DFT (r2SCAN) predicts that elpasolite Cs₂KBiF₆ has a dE_g/dP of 1.6 meV/GPa, a theoretical bandgap volume deformation potential αV of -0.05 eV, a theoretical V(∂Eg^dir/∂V) of -1.01 eV and a B of 32.6 GPa.
r²SCAN+rVV10 predicts that monoclinic Tl₂YP₂S₇ (space group No. 15) has an n-type DOS effective mass of 1.6 mₑ, a Nc at 300 K of 4.9e+19 cm^-3, an energy separation between the two lowest conduction bands of 0.00 eV, a valence-band hole effective mass of 1.8 mₑ, a mh* (DOS) of 2.8 mₑ and a Nv at 300 K of 1.1e+20 cm^-3.
r²SCAN+rVV10 shifted to the HSE06 gap predicts that rhombohedral Tl₄Ce₃ScS₈ (space group No. 166) has a refractive index in the long-wavelength limit of 2.48, a high-frequency relative permittivity of 6.15, a n(589 nm) of 2.72, a zero-frequency electronic birefringence Δn(0) of 0.025, a birefringence value (Δn) at λ = 589 nm of 0.032 and a direct absorption onset at α = 1 μm⁻¹ of 2.10 eV.
r²SCAN+U predicts that monoclinic CoTiF₆ (space group No. 12) has a total magnetic moment per atom of 0.00 Bohr magnetons per atom.
DFT (r2SCAN) gives tetragonal Zr₃Pd₄Bi₄ (space group No. 121) a mean net atomic charge of Zr from Bader analysis of 1.65 e, a mean net atomic charge of Pd from Bader analysis of -1.01 e and a mean net atomic charge of Bi from Bader analysis of -0.22 e.
DFT (r2SCAN) gives tetragonal Ca₂Pt₄Si₃As (space group No. 115) a Drude plasma energy ħΩ_p of 4.62 eV, a root mean square (RMS) electron velocity on the Fermi surface of 5.89 ×10⁵ m/s, a product of resistivity and mean free path of 14.4 ×10⁻¹⁶ Ω m², a lowest plasma frequency ωp of 2.32 eV, a largest principal plasma frequency of 5.42 eV and a product of bulk resistivity and mean free path (ρ0λ) along the optimal axis of 10.4 ×10⁻¹⁶ Ω m².
DFT (r2SCAN) predicts that hexagonal Sr₂Mg₆Ga₃ (space group No. 189) has a shortest Mg–Ga bond length of 2.71 Å and a shortest Sr–Mg bond length of 3.46 Å.
r²SCAN+rVV10 predicts that Sr2Pt3AgBi4 (space group P-4m2) has a density of states at the Fermi energy of 0.33 per eV per atom.
r²SCAN+rVV10 gives MnTe2 (space group R-3m) an interband contribution to ε2 at 0.5 eV of 27, an interband contribution to ε2 at 0.75 eV of 21, an interband contribution to ε2 at 1 eV of 16, an interband contribution to ε2 at 1.25 eV of 18, an interband contribution to ε2 at 1.5 eV of 14 and an interband contribution to ε2 at 2 eV of 12.
DFT (r2SCAN) predicts that TiNb2Sn (space group P42/mmc) has a L* of 79, an a* (CIELAB colour) of 2, a CIELAB yellow-blue coordinate b* of 2 and a chroma (C*ab) of 3.
r²SCAN+rVV10 shifted to the HSE06 gap predicts that Te2Br (space group Cm) has a theoretical offset of the absorption onset above the band gap of 0.08 eV, a direct absorption onset at α = 10 μm⁻¹ of 1.22 eV, a direct optical absorption coefficient α at λ = 589 nm of 29 per μm and a photovoltaic efficiency limit of a 0.5 μm film from direct optical transitions of 30.3 %.
DFT (r2SCAN) gives FeNi5Zn2 (space group I4/mmm) a V/N of 11.2 Å^3/atom.
r²SCAN+rVV10 predicts that monoclinic YGaF₆ (space group No. 12) has an Y 4d orbital occupancy per atom of 0.9, a DOS-weighted average of E − E_VBM over occupied Y 4d states of -2.30 eV, a Ga 4s orbital occupancy per atom of 0.4, a DOS-weighted average of E − E_VBM over occupied Ga 4s states of -4.98 eV, a Ga 4p orbital occupancy per atom of 0.5 and a DOS-weighted average of E − E_VBM over occupied Ga 4p states of -3.08 eV.
r²SCAN+rVV10 predicts that monoclinic C₇H₇N₃O₂ (space group No. 7) has a convex hull distance ΔE_hull of 419 meV per atom, an atomisation energy per atom of 4.79 eV atom⁻¹ and a crystal density of 1.59 g/cc.
r²SCAN+U+rVV10 gives orthorhombic Ti₂I₂BrCl (space group No. 31) a Br-site Vzz of 2.27 ×10²¹ V/m², a Br-site field-gradient asymmetry parameter of 0.86, a magnitude of CQ(Br) of 16.9 MHz, a highest Br NQR frequency of 9.47 MHz, a Cl-site Vzz of -2.91 ×10²¹ V/m² and a Cl-site field-gradient asymmetry parameter of 0.53.
DFT (r2SCAN) predicts that orthorhombic ZrTi₂Ge (space group No. 63) has a Zr 4d PDOS at EF (states/eV/Zr atom) of 0.70, a Ti 3d PDOS at EF (states/eV/Ti atom) of 1.30, a Ge 4s PDOS at EF (states/eV/Ge atom) of 0.013 and a Ge 4p PDOS at EF (states/eV/Ge atom) of 0.11.